First-principles data

NbTaSi₃C₅ (space group P3m1), at 4.5 GPa
functional: r2SCAN
lattice parameter a: 3.164 Å
c-axis lattice parameter: 13.47 Å
crystal density: 5.946 g/cm³
average nearest-neighbor distance ⟨d_NN⟩: 1.927 Å
shortest Ta–neighbor distance in the first coordination shell: 2.015 Å
distance from Ta to its farthest first-shell neighbor: 2.135 Å

Cu₂HfLa (space group P4/mmm), on the lattice of LaHfRh2
functional: HSE06
calculated E_g: 0.00 eV